DFT results

| crystal | symmetry | case | functional | remark | result |
|---|---|---|---|---|---|
| Sc2Ag3 | I4/mmm | - | DFT-HSE06 | - | density of states within about 0.4 eV of the Fermi energy 0.483 states/eV per atom |
| Co9PdB4P2 | Cmme | middle pair | SOGGA | - | density of states within about 0.4 eV of the Fermi energy 0.993 states/eV per atom; spin polarisation in the vicinity of the Fermi level -16.07 %; total spin magnetic moment of the cell 5.057 Bohr magnetons; largest atomic spin magnetic moment 0.507 Bohr magnetons |
| scandium triiodide (ScI₃) | R-3 | two-dimensional structure, 1 ML | DFT (LDA) | - | ionization potential (IP) 6.49 eV |
| Hf₂TaIr | P4/mmm | - | DFT-HSE06 | - | density of states within about 0.2 eV of the Fermi energy 0.586 states/eV per atom; average Fermi velocity 5.416 10⁵ m/s |
| Y3Ir2AgIn3 | P-62m | - | optB88-vdW | doubtful | density of states within about 0.2 eV of the Fermi energy 0.612 states/eV per atom |
| Sr₂RhZn | R3m | (11-20) face, film thickness 4.3 Å | DFT-r2SCAN | - | specific surface energy 0.61 J/m2 |
| hexagonal WC | P-6m2 | Lu substituting for W, 1 in 18 | DFT-r2SCAN | - | length of lattice vector a 2.932 Å; c-axis length 2.844 Å; mean dopant-site bond length (CN = 6) 2.313 Å; volumetric strain based on volume per atom 1.642 % |
| ullmannite-type IrBiSe | - | tin incorporated on the bismuth sublattice, 1 out of 8 | vdW-DF-cx | doubtful: it includes the strain energy of another functional's geometry | ΔE_sub -0.08 eV |
| ordered Hf₀.₂Ti₀.₈C | I4/mmm | (110) face, film thickness 4.4 Å | DFT-r2SCAN | - | vacuum work function 3.57 eV |
| CuTiGe | I4/mmm | gallium incorporated on the germanium sublattice, 1 out of 18 | DFT-HSE06 | - | ΔE_sub 0.62 eV |
| BaPbAl₄S₈ | P422 | - | revTPSS | doubtful: it includes the strain energy of another functional's geometry | ΔH_mix relative to BaAl₂S₄ (P4/nbm) and PbAl₂S₄ (P4/nbm) 4.939 meV/atom |
| Ca3Cu2Zn2Sb4 | P-3m1 | Li substituting for Zn, 1 in 6 | DFT-r2SCAN | - | ΔE_sub -0.90 eV |